DFT results

1. amorphous ternary oxide containing indium and zinc in a mole ratio of 2 to 1, Zn atom (neighbours O at 2.05, 2.11, 2.13, 2.13 and 2.15 Å; nearest metal In at 2.92 Å; 2.95 Å from the defect) at interstitial H (charge +1; as a hydroxyl; nearest metals Zn at 2.7 Å, In at 2.7 Å, In at 2.9 Å, Zn at 3.0 Å and In at 3.2 Å): r2SCAN (remark: such values missed their lab check; a learned potential made the glass) ⁶⁷Zn C_Q 16.0 MHz, asymmetry ηQ of the quadrupole coupling tensor 0.32
2. amorphous ternary oxide containing indium and zinc in a mole ratio of 1 to 3, Zn atom (bonded to 3 O and 1 H; to 4 O without the defect; 1.73 Å from the defect) at an O vacancy holding one H (charge -1; as H on metal; the missing O was bonded to 3 In and 1 Zn; nearest metals In at 1.7 Å, Zn at 2.0 Å, Zn at 2.2 Å, Zn at 2.7 Å and Zn at 3.0 Å): LAK on r²SCAN geometries (remark: such values missed their lab check; a learned potential made the glass; it may ionize in a larger cell; metals trap two of the electrons, and in HSE06 such forms are almost never as stable as charge +1) ⁶⁷Zn C_Q 15.2 MHz
3. a-InGaZnO4 (low density, 5.53 g/cc), Zn atom (neighbours O at 2.01, 2.02, 2.03 and 2.47 Å; H at 1.71 Å; nearest metal Zn at 2.81 Å; 1.71 Å from the defect) at interstitial H (charge -1; as H on metal; nearest metals Zn at 1.7 Å, In at 1.9 Å, Zn at 2.9 Å, In at 2.9 Å and In at 3.4 Å): r2SCAN (remark: such values missed their lab check; a learned potential made the glass; usually not the lowest form at this charge) ⁶⁷Zn C_Q -18.4 MHz, asymmetry ηQ of the quadrupole coupling tensor 0.63
4. amorphous indium gallium zinc oxide with an atomic ratio of In:Ga:Zn = 3:1:2, Zn atom (bonded to 4 O; 3.53 Å from the defect) at an O vacancy (charge 0; the missing O was bonded to 2 In and 1 Ga; nearest metals Ga at 1.5 Å, In at 1.8 Å, In at 2.5 Å, Ga at 3.4 Å and Zn at 3.5 Å): HSE06 on r²SCAN geometries (remark: such values missed their lab check; a learned potential made the glass) ⁶⁷Zn C_Q 12.7 MHz
5. amorphous indium gallium zinc oxide with an atomic ratio of In:Ga:Zn = 4:2:3, Zn atom (bonded to 5 O; to 4 O without the defect; 2.02 Å from the defect) at an O vacancy (charge +2; the missing O was bonded to 2 In and 1 Zn; nearest metals Zn at 2.0 Å, In at 2.4 Å, In at 2.6 Å, In at 3.1 Å and Zn at 3.1 Å): r2SCAN (remark: such values missed their lab check; a learned potential made the glass) ⁶⁷Zn C_Q 23.5 MHz, asymmetry ηQ of the quadrupole coupling tensor 0.36
6. amorphous In-Zn oxide (In:Zn = 1:2), Zn atom (bonded to 4 O at 1.92 to 2.02 Å), defect-free, quenched sample 1: LAK on r²SCAN geometries (remark: such values missed their lab check; a learned potential made the glass) ⁶⁷Zn C_Q 30.0 MHz
7. amorphous indium gallium zinc oxide with an atomic ratio of In:Ga:Zn = 5:1:6, Zn atom (bonded to 5 O; to 4 O without the defect; 2.33 Å from the defect) at interstitial H (charge -1; as a hydroxyl; nearest metals Zn at 2.3 Å, Zn at 2.3 Å, Zn at 2.5 Å, In at 2.6 Å and Ga at 2.7 Å): HSE06 on r²SCAN geometries (remark: such values missed their lab check; a learned potential made the glass; it may ionize in a larger cell; metals trap two of the electrons, and in HSE06 such forms are almost never as stable as charge +1; includes a lasting rearrangement of the glass) ⁶⁷Zn C_Q 16.4 MHz
8. amorphous ternary oxide containing indium and zinc in a mole ratio of 1 to 1, Zn atom (bonded to 4 O; 2.09 Å from the defect) at an O vacancy holding one H (charge +1; as H on metal; the missing O was bonded to 2 In and 1 Zn; nearest metals In at 2.0 Å, Zn at 2.1 Å, In at 2.2 Å, In at 3.1 Å and Zn at 3.7 Å): LAK on r²SCAN geometries (remark: such values missed their lab check; a learned potential made the glass) ⁶⁷Zn C_Q -23.8 MHz
9. amorphous In-Ga-Zn oxide (In:Ga:Zn = 1:3:6), Zn atom (bonded to 4 O at 1.91 to 2.13 Å), defect-free, quenched sample 1: HSE06 on r²SCAN geometries (remark: such values missed their lab check; a learned potential made the glass) ⁶⁷Zn C_Q 30.1 MHz
10. amorphous indium gallium zinc oxide with an atomic ratio of In:Ga:Zn = 4:1:1, Zn atom (bonded to 4 O; to 5 O without the defect; 2.65 Å from the defect) at an O vacancy holding two H (charge +2; as one H on metal and a hydroxyl; the missing O was bonded to 2 In, 1 Ga and 1 Zn; nearest metals In at 1.6 Å, Ga at 2.4 Å, In at 2.5 Å, Zn at 2.8 Å and In at 3.7 Å): LAK on r²SCAN geometries (remark: such values missed their lab check; a learned potential made the glass) ⁶⁷Zn C_Q 30.0 MHz
11. amorphous ternary oxide containing gallium and zinc in a mole ratio of 1 to 2, Zn atom (bonded to 4 O; 3.99 Å from the defect) at an O vacancy (charge 0; the missing O was bonded to 1 Ga and 3 Zn; nearest metals Zn at 1.5 Å, Ga at 1.7 Å, Zn at 2.0 Å, Zn at 3.1 Å and Zn at 3.2 Å): r2SCAN (remark: such values missed their lab check; a learned potential made the glass) ⁶⁷Zn C_Q -32.9 MHz, asymmetry ηQ of the quadrupole coupling tensor 0.46
12. amorphous ternary oxide containing gallium and zinc in a mole ratio of 1 to 5, Zn atom (bonded to 4 O; 3.33 Å from the defect) at an O vacancy holding two H (charge 0; as two H on metals; the missing O was bonded to 4 Zn; nearest metals Zn at 1.7 Å, Zn at 1.8 Å, Zn at 2.8 Å, Zn at 2.9 Å and Zn at 3.7 Å): HSE06 on r²SCAN geometries (remark: such values missed their lab check; a learned potential made the glass) ⁶⁷Zn C_Q 27.3 MHz
13. amorphous ternary oxide containing indium and zinc in a mole ratio of 1 to 5, Zn atom (bonded to 3 O and 1 H; to 4 O without the defect; 1.81 Å from the defect) at an O vacancy holding one H (charge +1; as H on metal; the missing O was bonded to 4 Zn; nearest metals Zn at 2.0 Å, Zn at 2.1 Å, Zn at 2.2 Å, Zn at 2.6 Å and Zn at 3.6 Å): r2SCAN (remark: such values missed their lab check; a learned potential made the glass; includes a lasting rearrangement of the glass) ⁶⁷Zn C_Q -25.5 MHz, asymmetry ηQ of the quadrupole coupling tensor 0.83
14. amorphous indium gallium zinc oxide with an atomic ratio of In:Ga:Zn = 2:1:2, Zn atom (bonded to 4 O; to 5 O without the defect; 3.98 Å from the defect) at an O vacancy holding two H (charge 0; as two H on metals; the missing O was bonded to 2 In and 2 Zn; nearest metals In at 2.2 Å, In at 2.2 Å, Zn at 2.6 Å, Zn at 3.1 Å and In at 3.7 Å): r2SCAN (remark: such values missed their lab check; a learned potential made the glass) ⁶⁷Zn C_Q 28.7 MHz, asymmetry ηQ of the quadrupole coupling tensor 0.61
15. amorphous indium gallium zinc oxide with an atomic ratio of In:Ga:Zn = 1:1:2, Zn atom (bonded to 4 O; 3.21 Å from the defect) at interstitial H (charge -1; as H on metal; nearest metals Zn at 1.6 Å, Zn at 1.9 Å, Zn at 2.6 Å, Ga at 2.8 Å and Zn at 3.2 Å): LAK on r²SCAN geometries (remark: such values missed their lab check; a learned potential made the glass; usually not the lowest form at this charge) ⁶⁷Zn C_Q 13.5 MHz
16. amorphous indium gallium zinc oxide with an atomic ratio of In:Ga:Zn = 1:1:4, Zn atom (bonded to 4 O; 3.49 Å from the defect) at interstitial H (charge -1; as H on metal; nearest metals Ga at 1.5 Å, Ga at 2.3 Å, Zn at 2.5 Å, Zn at 3.0 Å and Ga at 3.1 Å): LAK on r²SCAN geometries (remark: such values missed their lab check; a learned potential made the glass; usually not the lowest form at this charge) ⁶⁷Zn C_Q 24.8 MHz
17. amorphous Ga-Zn oxide (Ga:Zn = 1:1), Zn atom (bonded to 4 O; 3.30 Å from the defect) at interstitial H (charge -1; as H on metal; nearest metals Ga at 1.6 Å, Ga at 2.2 Å, Ga at 3.0 Å, Zn at 3.1 Å and Zn at 3.3 Å): HSE06 on r²SCAN geometries (remark: such values missed their lab check; a learned potential made the glass; usually not the lowest form at this charge; the sign means little, as η is near 1) ⁶⁷Zn C_Q -19.7 MHz
18. amorphous indium gallium zinc oxide with an atomic ratio of In:Ga:Zn = 2:1:3, Zn atom (bonded to 4 O at 1.88 to 2.07 Å), pristine, quenched model 1: r²SCAN with semicore states (remark: such values missed their lab check; a learned potential made the glass) ⁶⁷Zn C_Q -24.6 MHz
19. amorphous ternary oxide containing indium and zinc in a mole ratio of 5 to 1, Zn atom (bonded to 5 O; 3.80 Å from the defect) at an O vacancy (charge +2; the missing O was bonded to 4 In; nearest metals In at 2.1 Å, In at 2.2 Å, In at 2.4 Å, In at 2.8 Å and In at 3.6 Å): LAK on r²SCAN geometries (remark: such values missed their lab check; a learned potential made the glass) ⁶⁷Zn C_Q 30.4 MHz
20. amorphous ternary oxide containing gallium and zinc in a mole ratio of 5 to 1, Zn atom (neighbours O at 1.86, 1.94 and 1.95 Å; nearest metal Ga at 3.13 Å; 2.93 Å from the defect) at interstitial H (charge +1; as a hydroxyl; nearest metals Ga at 2.5 Å, Ga at 2.5 Å, Zn at 2.6 Å, Zn at 2.9 Å and Ga at 3.1 Å): LAK on r²SCAN geometries (remark: such values missed their lab check; a learned potential made the glass) ⁶⁷Zn C_Q 44.2 MHz, asymmetry ηQ of the quadrupole coupling tensor 0.60